compound  symmetry  theory  incompressibility [GPa]
Hg4SSe3  Pm  PBEsol  53